With r2SCAN+rVV10, we obtain for a surface O atom (bonded to 3 Al; accepting an H bond from O; 2.9 Å below the adsorbate-free surface's top heavy atom) beside reacted PCl3 (split into Cl2P (on O) and HCl (with H from the slab, with no bond to the surface)) on amorphous Al2O3 with 7.2 OH per nm² (coverage 0.90 per nm²) (remark: one small patch, and a learned potential made the glass; the surface is metastable, as it has a lower form; other products may be lower) a shortest O-Al bond distance of 1.79 Å, a distance from O to its farthest bonded Al neighbor of 1.92 Å and a H-to-acceptor distance in the hydrogen bond received from oxygen of 1.67 Å.
Calculations on perovskite-phase SrTiO3 with Zr occupying 1 of the Ti sites in 4 formula units ((111) film, 0% epitaxial strain, P1 phase, pseudocubic setting a ≤ b ≤ c) with DFT (LDA) (remark: the same calculation in r2SCAN+rVV10 missed its lab check; for one orientation of the dopants; the cell is polar, so this may be a frozen ferroelectric's response; r2SCAN+rVV10 missed a lab check of how strain shifts anatase's soft mode; omits the quantum motion that keeps real SrTiO3 non-polar) yield a soft-mode frequency along the a axis of 87 cm-1, a frequency of the soft mode polarized along b of 91 cm-1, a wavenumber of the soft transverse optical phonon polarised along c of 53 cm-1, a ratio of the soft-mode dielectric strength to the ionic permittivity along a of 0.69, a relative contribution of the soft mode to the lattice dielectric constant along b of 0.46 and a soft-mode share of the c-axis lattice permittivity of 0.15.
With HSE06 on r2SCAN geometries, we obtain for an In atom (bonded to 4 O; 3.78 Å from the defect) at interstitial H (charge -1; as a hydroxyl; nearest metals Zn at 2.5 Å, Zn at 2.5 Å, Zn at 2.7 Å, Zn at 3.2 Å and Zn at 3.6 Å) in amorphous InGaZnO4 of low density (5.53 g/cm³) (remark: such values missed their lab check, which had only other elements; a learned potential made the glass; it may ionize in a larger cell; metals trap two of the electrons, and in HSE06 such forms are almost never as stable as charge +1; includes a lasting rearrangement of the glass) a quadrupole coupling constant C_Q of ¹¹⁵In of -214 MHz.
Calculations on an O atom (bonded to 2 Si at 1.66 to 1.70 Å and 1 Ga at 2.12 Å; 1.5 Å into the amorphous SiO2 from the interface) in a stack of non-crystalline SiO2 on the (-201) plane of beta-phase Ga2O3 with HSE06 ΔSCF (remark: atoms' shifts narrowly missed their lab check; one small model of the interface; includes this model's interface dipole) yield a ΔEB(O 1s) relative to the average inside β-Ga2O3 of 1.89 eV.
With hybrid DFT (HSE06), we obtain for a V_{Si} center in hafnon (HfSiO4) (defect charge -1, electron spin 1/2, point symmetry ~C1) a total hafnium spin population of 0.00 electrons, a total oxygen spin population of 1.00 electrons and a total silicon spin population of 0.00 electrons.
With hybrid DFT (HSE06), we obtain for the Al_{Si}-C_{i} complex in c-Si (charge 0, spin 1/2, about C2v symmetry, nucleus: Si with 4 Si at 2.34 to 2.36 Å, 5.26 Å from the atom with the most spin, mean of 4 alike) a net spin within the atom's Voronoi cell of 0.012 electrons, a Ns↑ − Ns↓ in the atom's PAW sphere of 0.001 electrons and a PAW-sphere p spin population of the atom of 0.004 electrons.
Calculations on C (No. 227) (under uniaxial compression along [111], all other stress components relaxed) with DFT (r2SCAN) yield a smallest eigenvalue ρv² of the acoustic tensor under 26% compressive strain of 200.9 GPa.
With PBE0-D3(BJ) on r2SCAN+rVV10 geometries, we obtain for the reaction Si-O + HBr → Si-Br + H-O of one molecule with one Si-O bond in organosilicate glass (SiCOH) with one methyl group to each Si (modelled as Si22C22O33H66) (at one 1.64 Å bond picked for a low transition state, with the attacked Si bonded to O at 1.62, O at 1.64, O at 1.65 and C at 1.84 Å, and the leaving O to 2 Si at an angle of 127° to the bond) (remark: not checked against measurements; the glass is a bond-switching model) a pre-reaction complex (PRC) formation energy from the free gas molecule and the empty glass host of -0.51 eV.
With r2SCAN+rVV10//rev-vdW-DF2, we obtain for the reaction Mo(PhEt)2* + O* → Mo(cyclo[C(CHCH3)CHCHCHCHCH])(PhEt)* + OH* on Mo(111) (PhEt: ethylbenzene) (remark: the same calculation in rev-vdW-DF2 missed its lab check; a lower minimum lies just before the saddle; the top lies below the separated reactants or products) an activation energy relative to the separately adsorbed reactants of -0.01 eV.
Calculations on the gas-phase reaction e + CH3CO → CH3⁺ + CO + 2e (parent molecule: acetyl radical) with ωB97M-V//ωB97X-D3(BJ) (remark: not checked against measurements) yield an Eth (thermochemical, 0 K) of 10.19 eV.
With r2SCAN+rVV10, we obtain for polar orthorhombic (Pca21) Hf0.5Zr0.5O2 with Y on 6.25% of the cation sites and compensating vacancies on 1.56% of the O sites (clamped to the polar phase's (111) plane at -1% biaxial strain, in its own lowest orientation, one quasi-random Hf15Zr15Y2O63 cell) (remark: not checked against measurements) an energy difference from the polar Pca2_1 film, E − E_film(Pca2_1) of -0.1 meV per formula unit.
Calculations on an In atom (bonded to 6 O; 2.90 Å from the defect) at interstitial H (charge -1; as H on metal; nearest metals In at 1.8 Å, In at 2.0 Å, In at 2.9 Å, In at 2.9 Å and In at 3.0 Å) in amorphous ternary oxide containing indium and zinc in a mole ratio of 1 to 1 with HSE06 on r2SCAN geometries (remark: such values missed their lab check, which had only other elements; a learned potential made the glass; usually not the lowest form at this charge) yield a quadrupole coupling constant C_Q of ¹¹⁵In of 122 MHz.
With r2SCAN+rVV10//rev-vdW-DF2, we obtain for MoF3 on tetragonal MoSi2(112) with Si termination (remark: the same calculation in rev-vdW-DF2 missed its lab check on binding energies) a ΔG_ads (harmonic approximation, 200 °C, 10 Pa) of -2.03 eV, a ΔG_ads (harmonic approximation, 300 °C, 10 Pa) of -1.74 eV and a ΔG_ads (harmonic approximation, 400 °C, 10 Pa) of -1.45 eV.
With r2SCAN with a full core hole, we obtain for the O atom (of those within 4 Å) whose 1s level changes most at an O vacancy (charge +2) in amorphous form of Ga2O3 (remark: such values missed their lab check; a learned potential made the glass; some sites aren't minima in HSE06; some sites include a lasting rearrangement of the glass) an O K-edge absorption centroid (528–548 eV, 1 eV broadening, calibrated to the measured ZnO peak, maximum over 16 sites) of 539.14 eV, a site-to-site variation (1σ) in the O K-edge XAS centroid energy across 16 sites of 0.19 eV, a mean shift of the O K-edge absorption onset relative to the same atom in the defect-free structure (16 sites) of 0.07 eV, a ΔE_onset (O K-edge XAS, same atom with defect minus without, min over 16 sites) of -0.41 eV, a shift of the O K-edge absorption threshold with respect to the same atom in the absence of the defect, maximum across 16 sites of 0.65 eV and a 1σ width of the distribution of O K-edge absorption onset shifts over 16 sites of 0.35 eV.
With transition-state theory on r2SCAN+rVV10, we obtain for Ag_1 on monolayer WSe2 (remark: this method missed its lab check on barriers; only a scale, as the barrier is under 3 kT) a k_hop per path along the easiest direction (T = 25 °C) of 7.5e+10 s⁻¹, a k_hop per path along the easiest direction (T = 100 °C) of 1.2e+11 s⁻¹, a k_hop per path along the easiest direction (T = 250 °C) of 2.2e+11 s⁻¹ and a k_hop per path along the easiest direction (T = 400 °C) of 3e+11 s⁻¹.
With PBEsol at r2SCAN's lattice, we obtain for C on Si's site next to interstitial H in β-Si3N4 (P63/m) (charge -3, C1 symmetry, local vibrational mode: the highest of 3 found about its light atoms, mainly a stretch of C-H) (remark: further local modes may be missing) a harmonic vibrational frequency of 3096 cm-1.